Relaxed structures from a DFT study of interstitial C at the Si core of the Frank partial of vacancy type in SiC (P63mc)

They can include metastable forms and reference structures, such as a clean host or a free molecule. Learned potentials proposed many of the starting structures, and made any amorphous part.

The defect in the perfect supercell (C385Si384, charge -1, net moment 1 μB), relaxed in r2SCAN:
769
Lattice="15.992 -20.1532 0 15.992 20.1532 0 0 0 12.3107" pbc="T T T"
Si 17.754 -17.656 -0.001
C 17.763 -15.748 0.003
C 10.656 -13.223 0
C 15.99 -13.224 -0.001
C 21.322 -13.232 0.001
Si 14.212 -12.593 0
Si 19.544 -12.601 0.001
C 8.884 -10.701 -0.001
C 14.215 -10.698 0
C 19.546 -10.704 0
Si 10.66 -10.075 0
Si 15.993 -10.078 0
Si 21.323 -10.081 0
C 10.665 -8.189 -0.001
C 15.994 -8.189 0
C 21.323 -8.191 0
Si 12.441 -7.558 0
Si 17.77 -7.56 0
Si 23.1 -7.559 0
C 12.446 -5.664 -0.001
C 17.771 -5.665 0
C 23.098 -5.665 0
Si 5.349 -5.047 0.002
Si 10.67 -5.041 -0.001
Si 15.995 -5.041 0
Si 21.323 -5.041 0
Si 26.652 -5.037 -0.001
C 10.676 -3.153 -0.001
C 15.996 -3.152 0
C 21.319 -3.152 0
Si 3.578 -2.536 0.008
Si 14.22 -2.52 0
Si 19.544 -2.521 0
C 14.22 -0.625 0
C 19.54 -0.626 0
Si 15.993 -0.001 0
Si 21.314 -0.002 0
C 10.671 1.888 -0.001
C 15.993 1.887 0
C 21.316 1.887 0
Si 7.12 2.52 0
Si 12.444 2.519 -0.001
Si 17.767 2.519 0
Si 23.092 2.519 0
C 7.113 4.415 0
C 12.441 4.414 -0.001
C 17.767 4.413 0
C 23.094 4.414 0
Si 5.33 5.03 0.001
Si 10.664 5.037 0
Si 15.992 5.037 0
Si 21.319 5.037 0
Si 26.646 5.04 -0.001
C 10.662 6.926 0
C 15.991 6.925 0
C 21.32 6.924 -0.001
Si 8.885 7.556 0
Si 14.214 7.557 0
Si 19.544 7.555 -0.001
Si 24.873 7.558 0
C 14.214 9.449 0
C 8.884 9.451 0
Si 10.661 10.076 0
Si 15.992 10.073 0
C 10.661 11.964 0
C 15.991 11.956 -0.001
Si 12.439 12.598 0
C 12.436 14.492 0
C 17.772 14.471 0.001
C 15.98 16.974 0.011
Si 14.211 17.64 0.002
Si 15.082 -17.612 1.539
C 15.088 -15.72 1.539
Si 13.316 -15.107 1.539
Si 18.652 -15.124 1.539
C 13.32 -13.219 1.539
C 18.656 -13.231 1.539
Si 11.545 -12.592 1.539
Si 16.879 -12.598 1.539
C 11.548 -10.698 1.539
C 16.881 -10.702 1.539
C 22.211 -10.704 1.539
Si 7.996 -10.079 1.539
Si 13.326 -10.076 1.539
Si 18.658 -10.081 1.539
C 8.001 -8.193 1.539
C 13.329 -8.188 1.539
C 18.658 -8.191 1.539
C 23.988 -8.19 1.539
Si 9.777 -7.559 1.539
Si 15.106 -7.558 1.539
Si 20.435 -7.56 1.539
Si 25.765 -7.557 1.539
C 9.785 -5.666 1.539
C 15.108 -5.664 1.539
C 20.434 -5.665 1.539
C 25.763 -5.663 1.539
Si 8.008 -5.043 1.539
Si 13.332 -5.04 1.539
Si 18.659 -5.041 1.539
Si 23.987 -5.04 1.539
C 2.793 -3.293 1.539
C 8.019 -3.157 1.539
C 13.335 -3.152 1.539
C 18.657 -3.152 1.539
C 23.981 -3.151 1.539
C 29.306 -3.141 1.539
Si 6.242 -2.526 1.539
Si 11.559 -2.521 1.539
Si 16.882 -2.521 1.539
Si 22.206 -2.521 1.539
Si 27.532 -2.515 1.539
C 1.455 -1.027 1.535
C 6.268 -0.628 1.539
C 11.562 -0.626 1.539
C 16.88 -0.626 1.539
C 22.199 -0.626 1.539
C 27.498 -0.621 1.539
C 0.268 -0.294 1.539
Si 2.901 -0.057 1.539
Si 8.027 -0.004 1.539
Si 13.333 -0.001 1.539
Si 18.654 -0.002 1.539
Si 23.974 -0.001 1.539
Si 29.271 -0.002 1.538
C 2.663 1.844 1.539
C 8.012 1.888 1.539
C 13.332 1.888 1.539
C 18.654 1.887 1.539
C 23.977 1.888 1.539
C 29.3 1.893 1.539
Si 4.445 2.505 1.539
Si 9.783 2.519 1.539
Si 15.105 2.519 1.539
Si 20.43 2.519 1.539
Si 25.755 2.52 1.539
C 4.44 4.405 1.539
C 9.778 4.414 1.539
C 15.104 4.413 1.539
C 20.431 4.413 1.539
C 25.758 4.416 1.539
Si 8 5.037 1.539
Si 13.328 5.037 1.539
Si 18.655 5.037 1.539
Si 23.983 5.038 1.539
C 7.998 6.926 1.539
C 13.326 6.925 1.539
C 18.656 6.924 1.539
C 23.985 6.926 1.539
Si 6.219 7.553 1.539
Si 11.55 7.557 1.539
Si 16.879 7.556 1.539
Si 22.209 7.555 1.539
C 16.88 9.448 1.539
C 22.212 9.447 1.539
C 11.549 9.451 1.539
Si 7.996 10.074 1.539
Si 13.326 10.075 1.539
Si 18.659 10.071 1.539
C 13.324 11.961 1.539
C 18.664 11.955 1.539
Si 15.103 12.591 1.539
Si 20.455 12.568 1.539
C 20.482 14.437 1.539
C 15.098 14.477 1.539
Si 18.713 15.04 1.539
Si 13.328 15.121 1.539
Si 17.016 17.457 1.537
C 15.942 -18.178 3.124
Si 17.755 -17.655 3.079
C 17.763 -15.748 3.075
Si 15.983 -15.116 3.081
C 10.656 -13.223 3.078
C 15.99 -13.224 3.079
C 21.322 -13.232 3.077
Si 14.212 -12.593 3.078
Si 19.544 -12.601 3.077
C 8.884 -10.701 3.078
C 14.215 -10.698 3.078
C 19.546 -10.704 3.077
Si 10.66 -10.075 3.078
Si 15.993 -10.078 3.077
Si 21.323 -10.081 3.077
C 10.665 -8.188 3.078
C 15.994 -8.189 3.078
C 21.323 -8.191 3.078
Si 7.114 -7.562 3.079
Si 12.441 -7.558 3.078
Si 17.77 -7.56 3.078
Si 23.1 -7.559 3.078
C 7.126 -5.671 3.08
C 12.446 -5.664 3.078
C 17.771 -5.665 3.078
C 23.098 -5.665 3.077
Si 5.349 -5.047 3.076
Si 10.67 -5.041 3.078
Si 15.995 -5.041 3.078
Si 21.323 -5.041 3.077
Si 26.652 -5.037 3.078
C 5.367 -3.162 3.083
C 10.676 -3.153 3.079
C 15.996 -3.152 3.078
C 21.319 -3.152 3.077
C 26.644 -3.148 3.079
Si 3.579 -2.536 3.069
Si 8.899 -2.523 3.079
Si 14.22 -2.52 3.078
Si 19.544 -2.521 3.077
Si 24.869 -2.519 3.079
C 3.693 -0.637 3.124
C 8.909 -0.627 3.082
C 14.22 -0.625 3.078
C 19.54 -0.626 3.077
C 24.853 -0.624 3.08
C 30.069 -0.62 3.135
Si 5.415 -0.004 3.104
Si 10.676 -0.002 3.079
Si 15.993 -0.001 3.077
Si 21.314 -0.002 3.078
Si 26.627 0 3.083
C 5.352 1.889 3.079
C 10.671 1.888 3.079
C 15.993 1.887 3.078
C 21.316 1.887 3.077
C 26.638 1.891 3.08
Si 7.12 2.52 3.078
Si 12.444 2.519 3.078
Si 17.767 2.519 3.077
Si 23.092 2.519 3.078
Si 28.416 2.524 3.082
C 7.113 4.415 3.077
C 12.441 4.414 3.078
C 17.767 4.413 3.078
C 23.094 4.414 3.078
C 28.421 4.422 3.08
Si 5.33 5.03 3.077
Si 10.664 5.038 3.078
Si 15.992 5.037 3.078
Si 21.319 5.037 3.078
Si 26.646 5.04 3.078
C 10.662 6.926 3.078
C 15.991 6.925 3.078
C 21.32 6.924 3.078
Si 8.885 7.556 3.078
Si 14.214 7.557 3.078
Si 19.544 7.555 3.078
Si 24.873 7.558 3.078
C 14.214 9.449 3.078
C 19.547 9.447 3.079
C 8.884 9.451 3.078
Si 10.661 10.076 3.078
Si 15.992 10.073 3.078
Si 21.325 10.068 3.081
C 21.332 11.949 3.084
C 10.661 11.964 3.078
C 15.991 11.956 3.079
Si 12.439 12.598 3.077
Si 17.77 12.586 3.08
C 12.436 14.492 3.078
C 17.772 14.471 3.077
Si 15.985 15.101 3.08
C 15.981 16.974 3.065
Si 14.212 17.64 3.075
Si 31.788 0.108 3.19
Si 15.072 -17.586 4.647
C 15.083 -15.703 4.633
Si 13.311 -15.1 4.622
Si 18.653 -15.124 4.613
C 13.318 -13.214 4.617
C 18.655 -13.231 4.615
Si 11.544 -12.589 4.617
Si 16.88 -12.595 4.616
C 11.548 -10.696 4.617
C 16.881 -10.7 4.616
C 22.211 -10.704 4.616
Si 7.996 -10.078 4.618
Si 13.326 -10.076 4.616
Si 18.658 -10.08 4.616
C 8.001 -8.191 4.619
C 13.329 -8.188 4.617
C 18.659 -8.191 4.616
C 23.987 -8.191 4.616
Si 9.777 -7.558 4.617
Si 15.106 -7.558 4.616
Si 20.435 -7.56 4.616
Si 25.765 -7.558 4.616
C 9.784 -5.665 4.618
C 15.108 -5.664 4.617
C 20.434 -5.665 4.616
C 25.762 -5.664 4.617
Si 8.007 -5.041 4.618
Si 13.332 -5.04 4.617
Si 18.659 -5.041 4.616
Si 23.986 -5.04 4.617
C 8.018 -3.155 4.621
C 13.335 -3.152 4.617
C 18.657 -3.152 4.616
C 23.98 -3.152 4.617
C 29.31 -3.151 4.618
C 2.667 -3.144 4.608
Si 6.241 -2.524 4.619
Si 11.559 -2.52 4.618
Si 16.882 -2.521 4.616
Si 22.206 -2.521 4.617
Si 27.532 -2.518 4.621
C 0.861 -0.601 4.588
C 6.275 -0.629 4.642
C 11.563 -0.625 4.619
C 16.88 -0.626 4.616
C 22.197 -0.626 4.617
C 27.482 -0.622 4.639
Si 2.672 -0.011 4.584
Si 8.029 -0.003 4.629
Si 13.334 -0.001 4.617
Si 18.654 -0.002 4.616
Si 23.971 -0.001 4.619
C 2.664 1.882 4.613
C 8.009 1.888 4.619
C 13.332 1.888 4.617
C 18.654 1.887 4.616
C 23.975 1.889 4.617
C 29.291 1.903 4.632
Si 4.444 2.51 4.612
Si 9.781 2.519 4.618
Si 15.106 2.519 4.617
Si 20.429 2.519 4.616
Si 25.752 2.522 4.618
C 4.441 4.409 4.616
C 9.777 4.414 4.617
C 15.105 4.413 4.617
C 20.43 4.413 4.616
C 25.756 4.417 4.617
Si 7.998 5.036 4.617
Si 13.328 5.038 4.617
Si 18.655 5.037 4.616
Si 23.982 5.039 4.617
C 7.997 6.925 4.617
C 13.327 6.926 4.617
C 18.655 6.925 4.617
C 23.984 6.926 4.617
Si 6.218 7.553 4.616
Si 11.55 7.557 4.617
Si 16.879 7.557 4.617
Si 22.209 7.556 4.618
C 16.881 9.449 4.617
C 22.212 9.447 4.62
C 11.549 9.451 4.617
Si 7.996 10.074 4.617
Si 13.326 10.076 4.616
Si 18.658 10.074 4.617
C 13.325 11.962 4.617
C 18.66 11.958 4.619
Si 15.103 12.593 4.619
Si 20.436 12.595 4.615
C 15.1 14.48 4.621
C 20.439 14.489 4.614
Si 13.326 15.117 4.618
Si 18.658 15.119 4.609
Si 16.878 17.651 4.572
Si 29.243 0.007 4.654
Si 3.552 -2.518 6.149
C 3.55 -0.624 6.149
C 15.994 17.016 6.143
C 15.978 -18.253 6.16
Si 17.763 -17.638 6.153
C 17.762 -15.739 6.154
Si 15.986 -15.103 6.161
C 10.655 -13.221 6.156
C 15.992 -13.216 6.158
C 21.322 -13.231 6.155
Si 14.213 -12.59 6.156
Si 19.545 -12.601 6.154
C 8.884 -10.7 6.156
C 14.215 -10.696 6.155
C 19.546 -10.704 6.155
Si 10.661 -10.075 6.156
Si 15.993 -10.076 6.155
Si 21.323 -10.081 6.155
C 10.665 -8.188 6.156
C 15.994 -8.188 6.155
C 21.323 -8.192 6.155
Si 7.11 -7.556 6.155
Si 12.441 -7.557 6.156
Si 17.771 -7.559 6.155
Si 23.099 -7.56 6.155
C 7.113 -5.663 6.155
C 12.445 -5.663 6.156
C 17.772 -5.665 6.155
C 23.097 -5.666 6.155
Si 5.333 -5.036 6.153
Si 10.669 -5.039 6.156
Si 15.996 -5.04 6.155
Si 21.322 -5.041 6.155
Si 26.651 -5.039 6.156
C 10.675 -3.152 6.157
C 15.997 -3.152 6.155
C 21.317 -3.153 6.155
C 26.642 -3.152 6.158
C 5.337 -3.149 6.154
Si 8.898 -2.521 6.158
Si 14.222 -2.52 6.155
Si 19.543 -2.521 6.155
Si 24.867 -2.52 6.157
C 8.911 -0.626 6.165
C 14.223 -0.625 6.155
C 19.538 -0.626 6.154
C 24.846 -0.625 6.162
C 30.186 -0.618 6.16
Si 5.337 -0.007 6.153
Si 10.678 -0.002 6.16
Si 15.995 -0.001 6.155
Si 21.311 -0.002 6.155
Si 26.616 0.002 6.167
Si 31.972 0.006 6.154
C 5.333 1.884 6.154
C 10.67 1.888 6.157
C 15.993 1.887 6.155
C 21.313 1.887 6.155
C 26.631 1.894 6.161
Si 7.11 2.514 6.155
Si 12.443 2.519 6.156
Si 17.768 2.519 6.155
Si 23.089 2.52 6.155
Si 28.407 2.53 6.162
C 7.109 4.411 6.155
C 12.441 4.414 6.156
C 17.768 4.413 6.155
C 23.092 4.415 6.155
C 28.415 4.425 6.159
Si 5.329 5.032 6.154
Si 10.663 5.037 6.156
Si 15.992 5.038 6.155
Si 21.317 5.038 6.155
Si 26.642 5.043 6.157
C 10.662 6.926 6.156
C 15.991 6.925 6.155
C 21.319 6.925 6.156
Si 8.884 7.556 6.156
Si 14.215 7.558 6.155
Si 19.544 7.557 6.156
Si 24.872 7.56 6.156
C 8.884 9.451 6.155
C 14.215 9.452 6.155
C 19.546 9.45 6.156
Si 10.661 10.076 6.155
Si 15.993 10.077 6.156
Si 21.323 10.077 6.156
C 10.66 11.963 6.155
C 15.994 11.963 6.157
C 21.325 11.964 6.156
Si 12.438 12.597 6.155
Si 17.77 12.6 6.154
C 12.434 14.489 6.156
C 17.77 14.493 6.153
Si 15.992 15.125 6.151
Si 14.211 17.637 6.152
Si 15.093 -17.627 7.694
C 15.093 -15.729 7.694
Si 13.317 -15.107 7.694
Si 18.653 -15.12 7.694
C 13.323 -13.219 7.694
C 18.656 -13.228 7.694
Si 11.546 -12.592 7.694
Si 16.881 -12.59 7.694
C 11.55 -10.698 7.694
C 16.882 -10.696 7.694
C 22.211 -10.704 7.694
Si 7.995 -10.075 7.694
Si 13.327 -10.075 7.694
Si 18.659 -10.079 7.694
C 7.999 -8.188 7.694
C 13.33 -8.187 7.694
C 18.659 -8.19 7.694
C 23.987 -8.191 7.694
Si 9.775 -7.556 7.694
Si 15.106 -7.558 7.694
Si 20.435 -7.56 7.694
Si 25.764 -7.559 7.694
C 9.779 -5.662 7.694
C 15.109 -5.664 7.694
C 20.434 -5.665 7.694
C 25.76 -5.665 7.694
Si 8 -5.038 7.694
Si 13.333 -5.04 7.694
Si 18.659 -5.041 7.694
Si 23.985 -5.041 7.694
C 13.337 -3.152 7.694
C 18.657 -3.152 7.694
C 23.978 -3.153 7.694
C 2.666 -3.147 7.694
C 8.005 -3.15 7.694
C 29.313 -3.148 7.694
Si 6.222 -2.52 7.694
Si 11.562 -2.52 7.694
Si 16.882 -2.521 7.694
Si 22.203 -2.521 7.694
Si 27.535 -2.518 7.694
C 0.881 -0.618 7.694
C 6.225 -0.626 7.694
C 11.569 -0.626 7.694
C 16.88 -0.626 7.694
C 22.19 -0.626 7.694
C 27.52 -0.621 7.694
Si 2.665 -0.004 7.694
Si 8.005 -0.004 7.694
Si 13.338 -0.001 7.694
Si 18.654 -0.002 7.694
Si 23.961 0 7.694
Si 29.302 0.004 7.694
C 2.661 1.888 7.694
C 8.001 1.886 7.694
C 13.333 1.888 7.694
C 18.654 1.887 7.694
C 23.97 1.89 7.694
C 29.302 1.898 7.694
Si 4.44 2.513 7.694
Si 9.777 2.517 7.694
Si 15.106 2.519 7.694
Si 20.429 2.519 7.694
Si 25.745 2.525 7.694
C 4.44 4.41 7.694
C 9.775 4.413 7.694
C 15.105 4.413 7.694
C 20.43 4.413 7.694
C 25.751 4.42 7.694
Si 7.996 5.034 7.694
Si 13.328 5.038 7.694
Si 18.655 5.038 7.694
Si 23.979 5.04 7.694
C 7.996 6.924 7.694
C 13.327 6.926 7.694
C 18.655 6.925 7.694
C 23.982 6.928 7.694
Si 6.218 7.553 7.694
Si 11.55 7.558 7.694
Si 16.88 7.558 7.694
Si 22.207 7.559 7.694
C 11.55 9.452 7.694
C 16.881 9.45 7.694
C 22.211 9.452 7.694
Si 7.995 10.074 7.694
Si 13.328 10.078 7.694
Si 18.657 10.078 7.694
C 13.328 11.965 7.694
C 18.659 11.966 7.694
Si 15.106 12.602 7.694
Si 20.436 12.599 7.694
C 15.105 14.497 7.694
C 20.437 14.492 7.694
Si 13.326 15.118 7.694
Si 18.657 15.12 7.694
Si 16.876 17.638 7.694
C 15.978 -18.253 9.228
Si 17.763 -17.639 9.236
C 17.762 -15.739 9.234
Si 15.986 -15.103 9.227
C 10.655 -13.221 9.232
C 15.992 -13.216 9.23
C 21.322 -13.231 9.233
Si 14.213 -12.59 9.232
Si 19.544 -12.601 9.234
C 8.884 -10.7 9.232
C 14.215 -10.696 9.233
C 19.546 -10.704 9.233
Si 10.661 -10.075 9.232
Si 15.993 -10.076 9.233
Si 21.323 -10.081 9.233
C 10.665 -8.188 9.232
C 15.994 -8.188 9.233
C 21.323 -8.192 9.233
Si 7.11 -7.556 9.233
Si 12.441 -7.557 9.232
Si 17.771 -7.559 9.233
Si 23.099 -7.56 9.233
C 7.113 -5.663 9.233
C 12.445 -5.663 9.232
C 17.772 -5.665 9.233
C 23.097 -5.666 9.233
Si 5.333 -5.036 9.235
Si 10.669 -5.039 9.232
Si 15.996 -5.04 9.233
Si 21.322 -5.041 9.233
Si 26.651 -5.039 9.231
C 10.675 -3.152 9.231
C 15.997 -3.152 9.233
C 21.318 -3.153 9.233
C 26.642 -3.152 9.23
C 5.337 -3.149 9.235
Si 3.552 -2.518 9.239
Si 8.898 -2.521 9.23
Si 14.222 -2.52 9.233
Si 19.543 -2.521 9.233
Si 24.867 -2.52 9.23
C 3.55 -0.624 9.24
C 8.911 -0.626 9.224
C 14.223 -0.625 9.233
C 19.538 -0.626 9.234
C 24.846 -0.625 9.225
C 30.186 -0.618 9.228
Si 5.336 -0.007 9.236
Si 10.678 -0.002 9.228
Si 15.995 -0.001 9.233
Si 21.311 -0.002 9.233
Si 26.616 0.002 9.221
Si 31.972 0.006 9.233
C 5.333 1.884 9.234
C 10.67 1.888 9.232
C 15.993 1.887 9.233
C 21.313 1.887 9.233
C 26.631 1.894 9.227
Si 7.11 2.514 9.234
Si 12.443 2.519 9.232
Si 17.768 2.519 9.233
Si 23.089 2.52 9.233
Si 28.407 2.53 9.226
C 7.108 4.411 9.233
C 12.441 4.414 9.232
C 17.768 4.413 9.233
C 23.092 4.415 9.233
C 28.415 4.425 9.229
Si 5.329 5.032 9.234
Si 10.663 5.037 9.232
Si 15.992 5.038 9.233
Si 21.317 5.038 9.233
Si 26.642 5.043 9.231
C 10.662 6.926 9.232
C 15.991 6.925 9.233
C 21.319 6.925 9.232
Si 8.884 7.556 9.232
Si 14.215 7.558 9.233
Si 19.544 7.557 9.232
Si 24.872 7.56 9.232
C 8.884 9.45 9.233
C 14.215 9.452 9.233
C 19.546 9.45 9.232
Si 10.661 10.076 9.233
Si 15.993 10.077 9.232
Si 21.323 10.077 9.232
C 10.66 11.963 9.233
C 15.994 11.963 9.231
C 21.325 11.964 9.232
Si 12.438 12.597 9.232
Si 17.77 12.6 9.234
C 12.434 14.489 9.232
C 17.77 14.493 9.235
Si 15.992 15.125 9.237
C 15.993 17.016 9.245
Si 14.211 17.637 9.236
Si 15.073 -17.586 10.741
C 6.275 -0.629 10.746
C 27.481 -0.622 10.748
Si 29.242 0.007 10.734
C 15.083 -15.704 10.755
Si 13.311 -15.1 10.766
Si 18.653 -15.124 10.776
C 13.318 -13.214 10.771
C 18.655 -13.231 10.773
Si 11.544 -12.589 10.771
Si 16.88 -12.595 10.772
C 11.548 -10.696 10.771
C 16.881 -10.7 10.772
C 22.211 -10.704 10.772
Si 7.996 -10.078 10.77
Si 13.326 -10.076 10.772
Si 18.658 -10.08 10.772
C 8.001 -8.191 10.769
C 13.329 -8.188 10.772
C 18.659 -8.191 10.772
C 23.987 -8.191 10.772
Si 9.777 -7.558 10.771
Si 15.106 -7.558 10.772
Si 20.435 -7.56 10.772
Si 25.765 -7.558 10.772
C 9.784 -5.665 10.77
C 15.108 -5.664 10.772
C 20.434 -5.665 10.772
C 25.762 -5.664 10.771
Si 8.007 -5.041 10.771
Si 13.332 -5.04 10.771
Si 18.659 -5.041 10.772
Si 23.986 -5.04 10.771
C 8.018 -3.155 10.767
C 13.335 -3.152 10.771
C 18.657 -3.152 10.772
C 23.98 -3.152 10.771
C 29.31 -3.151 10.77
C 2.666 -3.144 10.78
Si 6.241 -2.524 10.77
Si 11.559 -2.52 10.771
Si 16.882 -2.521 10.772
Si 22.206 -2.521 10.771
Si 27.532 -2.518 10.767
C 0.861 -0.601 10.8
C 11.563 -0.625 10.77
C 16.88 -0.626 10.772
C 22.197 -0.626 10.771
Si 2.671 -0.011 10.805
Si 8.029 -0.003 10.759
Si 13.334 -0.001 10.771
Si 18.654 -0.002 10.772
Si 23.971 -0.001 10.77
C 2.664 1.882 10.776
C 8.009 1.888 10.77
C 13.332 1.888 10.771
C 18.654 1.887 10.772
C 23.975 1.889 10.771
C 29.291 1.904 10.756
Si 4.443 2.51 10.776
Si 9.781 2.519 10.77
Si 15.106 2.519 10.771
Si 20.429 2.519 10.772
Si 25.752 2.522 10.77
C 4.441 4.409 10.773
C 9.777 4.414 10.771
C 15.105 4.413 10.771
C 20.43 4.413 10.772
C 25.756 4.417 10.771
Si 7.998 5.036 10.771
Si 13.328 5.038 10.771
Si 18.655 5.037 10.772
Si 23.982 5.039 10.772
C 7.997 6.925 10.771
C 13.327 6.926 10.771
C 18.655 6.925 10.771
C 23.984 6.926 10.771
Si 6.218 7.553 10.772
Si 11.55 7.557 10.771
Si 16.879 7.557 10.771
Si 22.209 7.556 10.77
C 16.881 9.449 10.771
C 22.212 9.447 10.769
C 11.549 9.451 10.771
Si 7.996 10.074 10.772
Si 13.326 10.076 10.772
Si 18.658 10.074 10.771
C 13.325 11.962 10.771
C 18.66 11.958 10.769
Si 15.103 12.593 10.769
Si 20.436 12.595 10.773
C 15.1 14.48 10.766
C 20.439 14.489 10.774
Si 13.326 15.117 10.77
Si 18.658 15.119 10.779
Si 16.877 17.651 10.816
Si 31.787 0.106 12.198
C 15.942 -18.179 12.264
Si 15.983 -15.116 12.307
Si 7.114 -7.562 12.309
C 7.126 -5.671 12.308
C 5.367 -3.162 12.306
C 26.644 -3.148 12.309
Si 8.899 -2.523 12.309
Si 24.869 -2.519 12.309
C 3.693 -0.637 12.265
C 8.908 -0.627 12.306
C 24.853 -0.624 12.308
C 30.068 -0.621 12.252
Si 5.415 -0.004 12.285
Si 10.676 -0.002 12.309
Si 26.627 0 12.305
C 5.352 1.889 12.309
C 26.638 1.891 12.308
Si 28.416 2.524 12.306
C 28.421 4.421 12.309
C 19.547 9.447 12.309
Si 21.325 10.068 12.307
C 21.332 11.949 12.304
Si 17.77 12.586 12.308
Si 15.985 15.101 12.308
